Calculated properties

| Crystal | System | Functional | Remark | Shortest bond from adsorbate C to surface Hf [Å] | Shortest bond from adsorbate In to surface O [Å] | Maximum adsorption-induced In–C bond length change [Å] | Maximum adsorption-induced C–H bond length change [Å] |
|---|---|---|---|---|---|---|---|
| InMe3 adsorbed on fluorinated monoclinic HfO2(001), with 7.6 bridging F per nm² | coverage 0.95 per nm², intact | r2SCAN+rVV10 | one of several forms of this termination; the surface is metastable, as it has a lower form | 2.46 | 2.22 | 0.213 | 0.010 |